monoclinic C<sub>12</sub>H<sub>18</sub>CdN<sub>2</sub>O<sub>6</sub> [C2/c, monoclinic] was studied in r2SCAN+rVV10, where its mean Bader basin volume (N) equals 11.8 Å³, its mean Bader basin volume (H) equals 5.7 Å³, its mean Bader basin volume (Cd) equals 15.4 Å³, its mean Bader basin volume (C) equals 7.6 Å³ and its mean Bader basin volume (O) equals 15.7 Å³. orthorhombic CsAcZnSe<sub>3</sub> [Cmcm, orthorhombic] was studied in r2SCAN+rVV10, where its mean Bader basin volume (Cs) equals 39.5 Å³, its mean Bader basin volume (Zn) equals 15.5 Å³, its mean Bader basin volume (Ac) equals 25.4 Å³ and its mean Bader basin volume (Se) equals 40.9 Å³. Within r²SCAN, W4Rh5Zn [P4/mmm] is found to have a mean Bader basin volume (W) of 13.9 Å³, a mean Bader basin volume (Rh) of 15.4 Å³ and a mean Bader basin volume (Zn) of 11.0 Å³. trigonal Ba<sub>3</sub>AlSb<sub>2</sub>O<sub>9</sub> [P-3m1, trigonal] was studied in r²SCAN, where its mean Bader basin volume (Ba) equals 20.9 Å³, its mean Bader basin volume (Al) equals 3.5 Å³, its mean Bader basin volume (Sb) equals 10.1 Å³ and its mean Bader basin volume (O) equals 12.9 Å³. Within r²SCAN, rhombohedral Rb<sub>2</sub>Mo(IO<sub>3</sub>)<sub>6</sub> [R-3, rhombohedral] is found to have a mean Bader basin volume (Rb) of 24.8 Å³, a mean Bader basin volume (Mo) of 10.4 Å³, a mean Bader basin volume (I) of 16.9 Å³ and a mean Bader basin volume (O) of 15.5 Å³. Within r2SCAN+U, orthorhombic RaYb<sub>2</sub>CoO<sub>5</sub> [Immm, orthorhombic] is found to have a mean Bader basin volume (Ra) of 25.1 Å³, a mean Bader basin volume (Yb) of 12.3 Å³, a mean Bader basin volume (Co) of 8.7 Å³ and a mean Bader basin volume (O) of 13.0 Å³. BaPd2Te4 [P21/m] was studied in r2SCAN+rVV10, where its mean Bader basin volume (Ba) equals 29.4 Å³, its mean Bader basin volume (Pd) equals 23.2 Å³ and its mean Bader basin volume (Te) equals 35.1 Å³. Ni3Cu [Pmmm] was studied in r²SCAN, where its mean Bader basin volume (Ni) equals 10.7 Å³ and its mean Bader basin volume (Cu) equals 10.7 Å³. Within r²SCAN, Mg2Au3Al5 [Cmc21] is found to have a mean Bader basin volume (Mg) of 6.3 Å³, a mean Bader basin volume (Au) of 37.0 Å³ and a mean Bader basin volume (Al) of 11.0 Å³. monoclinic La<sub>5</sub>Se<sub>6</sub> [C2/m, monoclinic] was studied in r2SCAN+rVV10, where its mean Bader basin volume (La) equals 23.1 Å³ and its mean Bader basin volume (Se) equals 36.2 Å³. monoclinic BaAgB<sub>3</sub>S<sub>6</sub> [Cc, monoclinic] was studied in r²SCAN, where its mean Bader basin volume (Ag) equals 23.2 Å³, its mean Bader basin volume (Ba) equals 27.3 Å³, its mean Bader basin volume (B) equals 4.5 Å³ and its mean Bader basin volume (S) equals 31.1 Å³. orthorhombic Ba<sub>4</sub>Pd<sub>3</sub>Ga [Pmm2, orthorhombic] was studied in r²SCAN, where its mean Bader basin volume (Ba) equals 31.3 Å³, its mean Bader basin volume (Pd) equals 33.7 Å³ and its mean Bader basin volume (Ga) equals 32.1 Å³. Within r²SCAN, Y8CP3S3 [R-3m] is found to have a mean Bader basin volume (Y) of 17.7 Å³, a mean Bader basin volume (C) of 22.0 Å³, a mean Bader basin volume (P) of 30.9 Å³ and a mean Bader basin volume (S) of 28.4 Å³. tetragonal La<sub>2</sub>Ni<sub>4</sub>PdP<sub>3</sub> [P-4m2, tetragonal] was studied in r²SCAN, where its mean Bader basin volume (La) equals 19.2 Å³, its mean Bader basin volume (Ni) equals 12.4 Å³, its mean Bader basin volume (Pd) equals 16.9 Å³ and its mean Bader basin volume (P) equals 17.5 Å³. Within r²SCAN, tetragonal YAgSb<sub>2</sub> [P4/nmm, tetragonal] is found to have a mean Bader basin volume (Y) of 16.7 Å³, a mean Bader basin volume (Ag) of 20.3 Å³ and a mean Bader basin volume (Sb) of 30.7 Å³. monoclinic PdPtGa<sub>2</sub> [P2<sub>1</sub>, monoclinic] was studied in r²SCAN, where its mean Bader basin volume (Pd) equals 16.5 Å³, its mean Bader basin volume (Pt) equals 19.3 Å³ and its mean Bader basin volume (Ga) equals 11.7 Å³. Within r²SCAN, tetragonal Sc<sub>3</sub>AuAl<sub>2</sub> [P4/mmm, tetragonal] is found to have a mean Bader basin volume (Sc) of 12.0 Å³, a mean Bader basin volume (Au) of 28.6 Å³ and a mean Bader basin volume (Al) of 25.7 Å³. monoclinic Hf<sub>2</sub>W<sub>3</sub>Si<sub>4</sub> [P2<sub>1</sub>/c, monoclinic] was studied in r²SCAN, where its mean Bader basin volume (Hf) equals 13.5 Å³, its mean Bader basin volume (W) equals 16.5 Å³ and its mean Bader basin volume (Si) equals 15.5 Å³. Within r²SCAN, orthorhombic Ca<sub>2</sub>RhP [Amm2, orthorhombic] is found to have a mean Bader basin volume (Ca) of 15.1 Å³, a mean Bader basin volume (Rh) of 31.5 Å³ and a mean Bader basin volume (P) of 29.7 Å³. orthorhombic La<sub>5</sub>IrSn<sub>2</sub> [Pbam, orthorhombic] was studied in r²SCAN, where its mean Bader basin volume (La) equals 26.8 Å³, its mean Bader basin volume (Ir) equals 37.2 Å³ and its mean Bader basin volume (Sn) equals 43.6 Å³. RbK2GdF6 [#12] was studied in r²SCAN, where its mean Bader basin volume (Rb) equals 26.8 Å³, its mean Bader basin volume (K) equals 21.6 Å³, its mean Bader basin volume (Gd) equals 14.8 Å³ and its mean Bader basin volume (F) equals 19.2 Å³. Within r²SCAN, MgPd6Bi [P4/mmm] is found to have a mean Bader basin volume (Mg) of 5.5 Å³, a mean Bader basin volume (Pd) of 17.7 Å³ and a mean Bader basin volume (Bi) of 17.9 Å³. Within r2SCAN+U, triclinic Zr<sub>15</sub>VO<sub>32</sub> [P1, triclinic] is found to have a mean Bader basin volume (Zr) of 10.0 Å³, a mean Bader basin volume (V) of 7.4 Å³ and a mean Bader basin volume (O) of 12.7 Å³. Within r²SCAN, rhombohedral Fr<sub>5</sub>Rb<sub>3</sub>F<sub>8</sub> [R-3m, rhombohedral] is found to have a mean Bader basin volume (Fr) of 39.2 Å³, a mean Bader basin volume (Rb) of 27.6 Å³ and a mean Bader basin volume (F) of 18.4 Å³. Within r2SCAN+U, monoclinic CaCuSiO<sub>4</sub>·H<sub>2</sub>O [P2<sub>1</sub>/c, monoclinic] is found to have a mean Bader basin volume (Ca) of 11.6 Å³, a mean Bader basin volume (Cu) of 12.9 Å³, a mean Bader basin volume (H) of 1.5 Å³, a mean Bader basin volume (Si) of 2.8 Å³ and a mean Bader basin volume (O) of 15.0 Å³. Within r²SCAN, triclinic Ag<sub>5</sub>Au<sub>4</sub>Zn [P-1, triclinic] is found to have a mean Bader basin volume (Ag) of 16.1 Å³, a mean Bader basin volume (Au) of 19.3 Å³ and a mean Bader basin volume (Zn) of 12.6 Å³. Within r²SCAN, tetragonal CrPd<sub>6</sub>Te<sub>2</sub> [I4mm, tetragonal] is found to have a mean Bader basin volume (Cr) of 11.1 Å³, a mean Bader basin volume (Pd) of 17.0 Å³ and a mean Bader basin volume (Te) of 26.0 Å³. W2MoTe4Se2 [P-6m2] was studied in r2SCAN+rVV10, where its mean Bader basin volume (W) equals 16.4 Å³, its mean Bader basin volume (Mo) equals 14.7 Å³, its mean Bader basin volume (Te) equals 30.8 Å³ and its mean Bader basin volume (Se) equals 25.7 Å³. Within r2SCAN+rVV10, tetragonal RbNaS [P4/nmm, tetragonal] is found to have a mean Bader basin volume (Rb) of 29.7 Å³, a mean Bader basin volume (Na) of 9.6 Å³ and a mean Bader basin volume (S) of 42.3 Å³. Within r²SCAN, tetragonal Ba<sub>3</sub>Sc<sub>2</sub>O<sub>5</sub>Se [P4/mmm, tetragonal] is found to have a mean Bader basin volume (Ba) of 23.8 Å³, a mean Bader basin volume (Sc) of 9.1 Å³, a mean Bader basin volume (O) of 14.6 Å³ and a mean Bader basin volume (Se) of 37.9 Å³. Within r²SCAN, orthorhombic Y<sub>2</sub>RhAuAl<sub>4</sub> [Amm2, orthorhombic] is found to have a mean Bader basin volume (Y) of 15.9 Å³, a mean Bader basin volume (Rh) of 33.2 Å³, a mean Bader basin volume (Au) of 34.4 Å³ and a mean Bader basin volume (Al) of 13.5 Å³. Within r²SCAN, trigonal BaAu<sub>2</sub>Ga<sub>2</sub>Sn [P-3m1, trigonal] is found to have a mean Bader basin volume (Ba) of 27.8 Å³, a mean Bader basin volume (Au) of 27.1 Å³, a mean Bader basin volume (Ga) of 19.9 Å³ and a mean Bader basin volume (Sn) of 21.8 Å³.